Ta3Mn [P4/mmm, no. 123] was studied in r2SCAN, where its D(E) averaged from about 0.2 eV below to about 0.2 eV above E_F equals 0.595 states/eV per atom and its average electron speed at the Fermi level equals 5.935 10⁵ m/s.
Within LDA, BaAg2Al3 [P6/mmm, no. 191] is found to have a D(E) averaged from about 0.2 eV below to about 0.2 eV above E_F of 0.356 states/eV per atom.
WPd6Zn [P4/mmm, no. 123] was studied in PBEsol, where its D(E) averaged from about 0.2 eV below to about 0.2 eV above E_F equals 0.368 states/eV per atom, its polycrystalline shear modulus in the Voigt-Reuss-Hill approximation equals 93.17 GPa, its polycrystalline Young's modulus (Hill) equals 243.7 GPa, its elastic stiffness coefficient c11 equals 307.2 GPa, its elastic stiffness coefficient c12 equals 171.3 GPa and its elastic stiffness coefficient c13 equals 166.1 GPa.
Ti2SiPTe2 [P-4m2, no. 115] was studied in HSE06+D3(BJ), where its D(E) averaged from about 0.2 eV below to about 0.2 eV above E_F equals 0.241 states/eV per atom, its polycrystalline shear modulus in the Voigt-Reuss-Hill approximation equals 56.12 GPa, its polycrystalline Young's modulus (Hill) equals 135.2 GPa, its elastic stiffness coefficient c11 equals 219.9 GPa, its elastic stiffness coefficient c12 equals 56.27 GPa and its elastic stiffness coefficient c13 equals 39.94 GPa.
Within PBEsol, Li5Zn4 [P-3m1, no. 164] is found to have a D(E) averaged from about 0.2 eV below to about 0.2 eV above E_F of 0.337 states/eV per atom.
TaCo2P2 [P-3m1, no. 164] was studied in vdW-DF3-opt2, where its D(E) averaged from about 0.2 eV below to about 0.2 eV above E_F equals 0.539 states/eV per atom.
Mn2C [I4/mcm, no. 140] was studied in r2SCAN, where its D(E) averaged from about 0.2 eV below to about 0.2 eV above E_F equals 0.578 states/eV per atom, its spin polarization ratio near the Fermi energy equals 17.83 % and its highest spin magnetic moment among all atomic sites equals 2.649 Bohr magnetons.
Within LDA (VWN), Ti2PtPd [Cmmm, no. 65] is found to have a D(E) averaged from about 0.2 eV below to about 0.2 eV above E_F of 1.128 states/eV per atom and an average electron speed at the Fermi level of 3.719 10⁵ m/s.
Within HSE06, Au5AgGa [P4/mmm, no. 123] (remark: doubtful) is found to have a D(E) averaged from about 0.2 eV below to about 0.2 eV above E_F of 0.253 states/eV per atom.
Within LDA, TiN [P-6m2, no. 187] is found to have a D(E) averaged from about 0.2 eV below to about 0.2 eV above E_F of 0.940 states/eV per atom, an average electron speed at the Fermi level of 2.376 10⁵ m/s and a highest spin magnetic moment among all atomic sites of 0.000 Bohr magnetons.
La2PtCu [Amm2, no. 38] was studied in HSE06, where its D(E) averaged from about 0.2 eV below to about 0.2 eV above E_F equals 0.742 states/eV per atom and its average electron speed at the Fermi level equals 4.203 10⁵ m/s.
Within PBEsol+SOC, SrPtGa [P63/mmc, no. 194] is found to have a D(E) averaged from about 0.2 eV below to about 0.2 eV above E_F of 0.586 states/eV per atom.
TiMo2Sn [Ama2, no. 40] was studied in HSE03, where its D(E) averaged from about 0.2 eV below to about 0.2 eV above E_F equals 0.349 states/eV per atom.
Within HSE06, NiZnGe [P4/nmm, no. 129] is found to have a D(E) averaged from about 0.2 eV below to about 0.2 eV above E_F of 0.388 states/eV per atom.
Within LDA, PdRh2 [I4/mmm, no. 139] is found to have a D(E) averaged from about 0.2 eV below to about 0.2 eV above E_F of 1.672 states/eV per atom, an average electron speed at the Fermi level of 3.580 10⁵ m/s, an orientationally averaged unscreened plasma frequency of 7.549 eV, an unscreened plasma energy in the basal plane of 7.689 eV, a free-carrier plasma energy in the c direction of 7.260 eV and a ρ_0λ averaged over transport directions of 3.871 10⁻¹⁶ Ω m².
Within vdW-DF-cx, Ti2SiGe [Pmmm, no. 47] is found to have a D(E) averaged from about 0.2 eV below to about 0.2 eV above E_F of 0.601 states/eV per atom and an average electron speed at the Fermi level of 3.547 10⁵ m/s.